{"formula": "InGaAsSb", "sg": "R3m", "case": "-4.5% biaxial strain in the (0001) plane", "xc": "GGA-PBE", "volume [A^3/atom]": 28.2}